Computed values

HSE06-D3(BJ)//r2SCAN+rVV10 with a ωB97M-V cluster correction run on β-Si3N4(0001) with 6.0 NH2 and 6.0 NH per nm², reaction N-SiH2(NHtBu)* + NH2 → N-SiH(NHtBu)* + NH3 (hydrogen abstraction by a radical; following N-H* + SiH2(NHtBu)2 → N-SiH2(NHtBu)* + tBuNH2; the grafted Si is bonded to one NH of the surface), 1.50 nm² cell (remark: not checked against measurements; no other adsorption site was searched) finished: energy change on reactant adsorption (adsorbed minus separated) = -0.25 eV
rev-vdW-DF2//r2SCAN+rVV10 run on otherwise H-covered Si(001)-2×1, reaction GeH3SiH3(g) → GeH3* + SiH3* (dissociative adsorption) at neighbouring atoms of two dimers in one row (bare Si and bare Si), 2.36 nm² cell (remark: not checked against measurements) finished: energy of adsorption before reaction, with negative values for bound states = -0.62 eV, energy of reaction from isolated reactants to product, at the best site identified = -2.75 eV
rev-vdW-DF2//r2SCAN+rVV10 run on amorphous SiO2 with 1.4 free OH per nm², ligand transfer O* + SOF2 → O-SOF* + F*, which hands F to a top Si atom (originally bonded to 4 O), 1.45 nm² cell (remark: not checked against measurements; one patch of a glass that a learned potential made; the site is in a strained three-membered ring; the surface is metastable, as it has a lower form) finished: energy of adsorption before the reaction step (negative if bound) = -0.40 eV, energy of reaction, separated reactants to product = -1.63 eV
HSE06-D3(BJ)//r2SCAN+rVV10 with a ωB97M-V cluster correction run on Cl-terminated Ge(100)-(2×1), one Cl per dimer atom, etch step (*Ge)2(*GeCl)GeCl + Cl2(g) → (*Ge)(*GeCl)GeCl2 + *GeCl (Cl2 breaking the Ge-Ge back bond), 1.28 nm² supercell (remark: not checked against measurements) finished: energy of adsorption before the reaction step (negative if bound) = -0.17 eV, energy of reaction, separated reactants to product = -1.49 eV